Ca2RuSi2(010) surface [C2/m], 8.5 Å thick film by optPBE-vdW (remark: doubtful: it includes the strain energy of another functional's geometry) -> surface energy 1.3 J/m²